Computed values

diamond cubic Si (space group #227), Cr$_{Si}$ center, charge 0, spin 1, about Td symmetry, nucleus: Cr with 4 Si at 2.44 to 2.45 Å, part of the defect and with the most spin
functional: DD-PBE0 on HSE06 geometries
remark: may be spin-contaminated
net unpaired spin inside the atomic Voronoi polyhedron: 3.001 electrons

alpha-quartz SiO$_2$, (C$_{Si}$–Mg$_{Si}$) defect complex, charge -1, spin 1/2, about C1 symmetry, nucleus: Si with 4 O at 1.60 to 1.66 Å, 1.66 Å from the atom with the most spin
functional: DD-PBE0 on HSE06 geometries
net unpaired spin inside the atomic Voronoi polyhedron: -0.002 electrons